DFT results

Q: What does ωB97X-D3(BJ) give for the gas-phase conversion of RuH(O)F3 to RuH2(O)F2 via protonolysis by H2 with release of HF (remark: a species has a lower, rearranged form)?
A: The interatomic distance R(Ru-H) of the newly created bond in the first product is 1.57 Å, the MBO(Ru–H) for the new bond in the first product is 0.88 and the Hirshfeld charge of Ru in the first product is 0.75 e.